{"compound": "a-Al2O3 with OH coverage of 7.2 nm⁻²", "system": "surface Al atom (bonded to 6 O; 2.0 Å below the adsorbate-free surface's top heavy atom) beside reacted HCl (split into Cl (on Al) and H (on O)), coverage 0.90 per nm²", "method": "r2SCAN on r2SCAN+rVV10 geometries", "remark": "one small patch, and a learned potential made the glass; the surface is metastable, as it has a lower form; other products may be lower", "ground-state q_Bader(Al) [e]": 2.52, "Bader charge on Al in the core-hole state, including the charge of the hole [e]": 2.98}